First-principles data

## ordered Sn₀.₈₇₅Si₀.₁₂₅ (Cm, monoclinic), -1.5% equibiaxial strain in (001)
GGA-PBEsol results
unit-cell edge length a: 16.51 Å
unit-cell parameter b: 4.445 Å
cell length c: 7.857 Å
theoretical density: 5.547 g/cm³
nearest-neighbor distance averaged over all atoms: 2.702 Å
distance from silicon to the closest atom in its first coordination shell: 2.620 Å

## TaV₂MoSe₆ (R3, rhombohedral), +2.25% equibiaxial strain in (0001)
GGA-PBE results
remark: doubtful
unit-cell edge length a: 6.480 Å
cell length c: 17.17 Å
theoretical density: 6.804 g/cm³
nearest-neighbor distance averaged over all atoms: 2.560 Å
distance from vanadium to the closest atom in its first coordination shell: 2.548 Å
longest V–X distance (X = first-shell neighbor): 2.839 Å

## VIr3B4 (P63/m)
GGA-PBE results
unit-cell edge length a: 7.455 Å
cell length c: 3.490 Å

## Nb₃Mo₃C₄ (P4mm, tetragonal), -0.8% equibiaxial strain in (001)
r²SCAN results
unit-cell edge length a: 3.108 Å
cell length c: 12.60 Å
theoretical density: 8.387 g/cm³
nearest-neighbor distance averaged over all atoms: 2.113 Å
distance from niobium to the closest atom in its first coordination shell: 2.125 Å
longest Nb–X distance (X = first-shell neighbor): 2.198 Å

## ordered In₀.₇₅Ga₀.₂₅Te (I422, tetragonal), +1.5% equibiaxial strain in (001)
GGA-PBE results
unit-cell edge length a: 8.578 Å
cell length c: 7.124 Å
theoretical density: 5.857 g/cm³
nearest-neighbor distance averaged over all atoms: 3.029 Å
distance from indium to the closest atom in its first coordination shell: 2.852 Å
longest In–X distance (X = first-shell neighbor): 3.608 Å

## CoNi₃Si₈ (P4/mmm, tetragonal), +2% equibiaxial strain in (001)
GGA-PBE results
unit-cell edge length a: 3.911 Å
cell length c: 10.53 Å
theoretical density: 4.739 g/cm³
nearest-neighbor distance averaged over all atoms: 2.344 Å
distance from cobalt to the closest atom in its first coordination shell: 2.343 Å
longest Co–X distance (X = first-shell neighbor): 2.343 Å

## Rb₂Ag₄Mn₂O₅ (P2₁/c, monoclinic)
PBE+U results
unit-cell edge length a: 8.220 Å
unit-cell parameter b: 6.174 Å
cell length c: 12.07 Å
β (conventional cell): 131.4 °

## ScGeSbTe₄ (F222, orthorhombic), F222 site ordering
GGA-PBEsol results
unit-cell edge length a: 8.362 Å
unit-cell parameter b: 8.375 Å
cell length c: 11.71 Å
theoretical density: 6.072 g/cm³
nearest-neighbor distance averaged over all atoms: 2.919 Å

## Fe₄Co₃Ni (Im3̄m, cubic), -2% [111] uniaxial strain
GGA-PBE results
unit-cell edge length a: 5.664 Å
theoretical density: 8.390 g/cm³
nearest-neighbor distance averaged over all atoms: 2.412 Å
distance from iron to the closest atom in its first coordination shell: 2.412 Å
longest Fe–X distance (X = first-shell neighbor): 2.466 Å
strain averaged over the two transverse directions: 0.474 %

## HfTi₂VO₈ (P4̄m2, tetragonal), +3.6% equibiaxial strain in (001)
GGA-PBEsol results
unit-cell edge length a: 3.948 Å
cell length c: 9.285 Å
theoretical density: 5.201 g/cm³
nearest-neighbor distance averaged over all atoms: 1.945 Å
distance from vanadium to the closest atom in its first coordination shell: 1.883 Å
longest V–X distance (X = first-shell neighbor): 1.990 Å

## Y8MnGa3 (P63mc)
GGA-PBE results
unit-cell edge length a: 10.11 Å
cell length c: 6.945 Å

## Cu2MnSiTe4 (I-42m), at 4 GPa
GGA-PBEsol results
unit-cell edge length a: 5.884 Å
cell length c: 11.41 Å
theoretical density: 6.055 g/cm³
nearest-neighbor distance averaged over all atoms: 2.505 Å